First-principles data

optB88-vdW//rev-vdW-DF2 gives the reaction (CH3)2NNH2* → N(CH3)2* + NH2* on Ru(0001) precovered with 3.1 Me-amd per nm² (1.59 nm² cell, Me-amd: N,N'-dimethylacetamidinate) (remark: the same calculation in rev-vdW-DF2 missed its lab check on clean surfaces' barriers; the barrier may be too high, as the path starts above the reactants' lowest state; the clean surface's cell may differ in width) a change in apparent activation energy relative to the clean surface, both measured from the gas phase of 2.02 eV.